crystal  symmetry  method  E_mix (ref. ZrTiO4 and HfTiO4, both P21/m) [meV per atom]
HfO8Ti2Zr  Pm  LDA+U  -0.016